When BaCaAg2As2 [P-3m1] (+1% biaxial strain in the (11-20) plane) is calculated with PET-MAD-S 1.6 (machine-learned potential), the lowest zone-centre optic mode frequency (negative when imaginary) is 58.32 cm^-1.
When Cs₂AgRhCl₆ [P3̄m1] is calculated with PET-OMAD-S (machine-learned potential), the lowest zone-centre optic mode frequency (negative when imaginary) is 39.02 cm^-1.
When SrZrSi₂O₇ [C2] is calculated with rigid-ion Morse (force field), the lowest zone-centre optic mode frequency (negative when imaginary) is 38.54 cm^-1.
We ran PET-OMat-S (machine-learned potential) on ScInN₂ [C2/m] and found that its lowest zone-centre optic mode frequency (negative when imaginary) is 119.7 cm^-1.